First-principles data

When orthorhombic BaGd2Se4 (space group Pnma, No. 62) is calculated with r2SCAN+rVV10 shifted to the HSE06 gap, the refractive index in the long-wavelength limit is 2.51, the optical permittivity ε_opt is 6.30, the refractive index at a wavelength of 589 nm is 2.71, the long-wavelength Δn is 0.059, the birefringence (λ = 589 nm) is 0.084 and the direct-transition absorption onset at α = 1 × 10⁴ cm⁻¹ is 2.73 eV.
We ran r2SCAN+rVV10 shifted to the HSE06 gap on triclinic C12H23PSe (space group P-1, No. 2) and found that its refractive index in the long-wavelength limit is 1.74, its optical permittivity ε_opt is 3.02, its refractive index at a wavelength of 589 nm is 1.76, its long-wavelength Δn is 0.097, its birefringence (λ = 589 nm) is 0.108 and its Abbe coefficient is 42.
When monoclinic KBiP2Se6 (space group P2_1, No. 4) is calculated with r2SCAN+rVV10 shifted to the HSE06 gap, the refractive index in the long-wavelength limit is 2.82, the optical permittivity ε_opt is 7.94, the refractive index at a wavelength of 589 nm is 3.18, the long-wavelength Δn is 0.081, the birefringence (λ = 589 nm) is 0.092 and the direct-transition absorption onset at α = 1 × 10⁴ cm⁻¹ is 2.67 eV.
We ran r2SCAN+rVV10 shifted to the HSE06 gap on triclinic C8H3Cl3N2O2 (space group P-1, No. 2) and found that its refractive index in the long-wavelength limit is 1.88, its optical permittivity ε_opt is 3.54, its refractive index at a wavelength of 589 nm is 1.96, its long-wavelength Δn is 0.569, its birefringence (λ = 589 nm) is 0.665 and its Abbe coefficient is 15.
We ran r2SCAN+rVV10 shifted to the HSE06 gap on CsNaS (space group P4/nmm) and found that its refractive index in the long-wavelength limit is 1.91, its optical permittivity ε_opt is 3.65, its refractive index at a wavelength of 589 nm is 1.98, its long-wavelength Δn is 0.015, its birefringence (λ = 589 nm) is 0.015 and its Abbe coefficient is 19.
When rhombohedral La2MgRuO6 (space group R-3, No. 148) is calculated with r2SCAN shifted to the HSE06 gap, the refractive index in the long-wavelength limit is 2.37, the optical permittivity ε_opt is 5.60, the refractive index at a wavelength of 589 nm is 4.34, the long-wavelength Δn is 0.023, the birefringence (λ = 589 nm) is 0.458 and the direct-transition absorption onset at α = 1 × 10⁴ cm⁻¹ is 2.09 eV.
We ran r2SCAN+U shifted to the HSE06 gap on cubic GaVF3 (space group Pm-3m, No. 221) and found that its refractive index in the long-wavelength limit is 1.82, its optical permittivity ε_opt is 3.31, its refractive index at a wavelength of 589 nm is 1.91, its direct-transition absorption onset at α = 1 × 10⁴ cm⁻¹ is 2.30 eV, its calculated absorption onset relative to the band gap is 0.48 eV and its direct-transition absorption onset at α = 10 × 10⁴ cm⁻¹ is 5.28 eV.
We ran r2SCAN+U shifted to the HSE06 gap on monoclinic iron(III) hydrogen pyrophosphate (space group P2_1/c, No. 14) and found that its refractive index in the long-wavelength limit is 1.70, its optical permittivity ε_opt is 2.91, its refractive index at a wavelength of 589 nm is 1.74, its long-wavelength Δn is 0.048, its birefringence (λ = 589 nm) is 0.052 and its Abbe coefficient is 26.